First-principles data

## CdSeO4 [No. 31], with the lattice vectors of CdSO4
PBEsol results
static dielectric constant κ: 8.9

## NbSiC2 [P3m1]
SevenNet-l3i5 (machine-learned potential) results
stiffness matrix element C44: 38.52 GPa
νH: 0.349
polycrystalline longitudinal elastic wave velocity vl: 7.394 km s⁻¹
vt (polycrystal): 3.561 km s⁻¹
Debye temperature from elastic constants: 514.3 K

## KTlGe2H6 [No. 6]
HSE06 results
V/N: 17.9 Å3/atom

## Ti2Ir2Co2ZnGa [No. 115]
vdW-DF-C09 results
magnetic moment per atom: 0.12 μ_B/atom

## Mn16GaGe [No. 12]
r2SCAN-L results
remark: doubtful: it includes the strain energy of another functional's geometry
formation enthalpy: 0.12 eV/atom

## Ge6Si5C5 [No. 8], pressure: 2 GPa
PBEsol results
DOS near EF (about ±0.4 eV): 0.228 states/eV per atom

## Co4Ag [No. 166], with the lattice vectors of Co4Cu
PBEsol results
mean nearest-neighbour distance: 2.365 Å
mean Ag-site bond distance (CN = 12): 2.548 Å

## NbMoCu3Al3 [No. 25], ε_[001] = +2.4%, uniaxial
PET-OMAD-S (machine-learned potential) results
V/N: 14.3 Å3/atom

## LaZnGeI [No. 166], biaxial ε∥ = +2.4%, (0001) plane
rev-vdW-DF2 results
V/N: 29.9 Å3/atom

## CaB4O7 [No. 63], biaxial ε∥ = +3.6%, (001) plane
r2SCAN results
mh* (harmonic average over directions): 2.598 mₑ
E_strain: 23.84 meV atom⁻¹
avg. in-plane stress (+ = tension): 10.17 GPa

## RhCo3Ni2Al6 [No. 139]
r2SCAN results
remark: doubtful
V/N: 11.9 Å3/atom

## Ru2Al3 [No. 139], ε_[100] = -1.5%, uniaxial
r2SCAN-L results
remark: doubtful: the average over energy may be far from the value at the Fermi level itself, and can even change the other way
DOS near EF (about ±0.2 eV): 0.260 states/eV per atom

## Sc2In2P3F3 [No. 5], ε_[010] = +1.5%, uniaxial
PBEsol results
mh* (harmonic average over directions): 1.199 mₑ
E_strain: 0.448 meV atom⁻¹
applied uniaxial stress (σ > 0 for tension): 0.547 GPa

## C3H20N4O10 [Fmm2], at 2 GPa
vdW-DF3-opt2 results
electron effective mass: 0.67 mₑ

## Co2Ag3Al3 [No. 123]
PBEsol results
lowest zone-centre optic mode frequency (negative when imaginary): 73.86 cm^-1

## La2Ni4Sb2CN [No. 12], ε_[010] = -0.75%, uniaxial
PET-OMAD-S (machine-learned potential) results
E_strain: 0.392 meV atom⁻¹
applied uniaxial stress (σ > 0 for tension): -1.046 GPa

## VPtAl [P63/mmc]
MACE-MPA-0 (machine-learned potential) results
lowest zone-centre optic mode frequency (negative when imaginary): -81.11 cm^-1

## Mg2As2O7 [P-1]
r2SCAN-L results
strong-absorption onset (α = 10 μm⁻¹): 4.704 eV
reflectivity at 589 nm: 8.836 %
real part of the complex refractive index at 589 nm: 1.846
optical constant k at λ = 589 nm: 0.000
real part of the complex refractive index at 193 nm: 1.875
optical constant k at λ = 193 nm: 0.487

## Hf2Se5S [Pm]
HSE06+D3(BJ) results
calculated E_gap: 0.98 eV

## BaLaAlO4 [No. 107]
RPA@r2SCAN results
remark: doubtful: it includes the strain energy of another functional's geometry
formation enthalpy: -3.37 eV/atom

## Pb2Sn2SeS3 [No. 65], ε_[001] = -0.5%, uniaxial
MACE-MPA-0 (machine-learned potential) results
E_strain: 0.089 meV atom⁻¹
applied uniaxial stress (σ > 0 for tension): -0.216 GPa

## CaLaGdCu6 [No. 194]
PET-OMat-S (machine-learned potential) results
formation enthalpy: -0.19 eV/atom

## WZrTe4 [No. 35]
r2SCAN+rVV10 results
formation enthalpy: -0.42 eV/atom

## CdTiN2 [No. 156], with the lattice vectors of ZnTiN2
TASK results
electron effective mass: 0.99 mₑ

## BaTeSe2 [P4mm]
PET-OMat-S (machine-learned potential) results
arithmetic mean of the Voigt and Reuss shear moduli: 13.23 GPa
modulus of elasticity (Hill average): 35.43 GPa
stiffness matrix element C11: 76.79 GPa
stiffness matrix element C12: 51.74 GPa
stiffness matrix element C13: 11.66 GPa
stiffness matrix element C33: 50.56 GPa

## rutile NbO2 [No. 136]
LDA (VWN) results
remark: doubtful: it includes the strain energy of another functional's geometry
structural energy difference relative to the I41/a form: 16.51 meV atom⁻¹

## Pu4LuCo3 [I4/mcm]
AM05 results
remark: doubtful
magnetic moment per atom: 2.45 μ_B/atom

## Mg2ScVO6 [R3]
WC results
electron effective mass: 3.34 mₑ

## YPdAl5 [P4/mmm], +0.5% uniaxial strain along [100]
r2SCAN results
DOS near EF (about ±0.2 eV): 0.288 states/eV per atom
E_strain: 0.260 meV atom⁻¹
applied uniaxial stress (σ > 0 for tension): 0.914 GPa

## InTlF6 [No. 143]
PET-MAD-S 1.6 (machine-learned potential) results
remark: doubtful: it relaxed to a cell whose proportions differ from the given one's by over 8%
vt (polycrystal): 1.724 km s⁻¹
Debye temperature from elastic constants: 230.9 K

## USbTe [No. 139]
PBEsol results
remark: without LO-TO splitting
highest-frequency Γ mode without LO–TO splitting: 168 cm^-1

## NaCdVO4 [No. 63]
PBE+U results
largest atomic spin magnetic moment: 0.000 μB